Simulation summary

ZB GaAs, pair made of arsenic-site oxygen and gallium-site boron, charge 0, spin 1/2, about C3v symmetry, nucleus: Ga with 4 As at 2.44 to 2.49 Å, 3.9 Å from the atom with the most spin, mean of 6 alike / HSE06 (remark: this charge is never the stable one; the isotropic part lacks core polarization) / principal ⁶⁹Ga hyperfine value (smallest in size) 46.7 MHz / principal ⁶⁹Ga hyperfine value (middle in size) 47.3 MHz / principal ⁶⁹Ga hyperfine value (largest in size) 51.5 MHz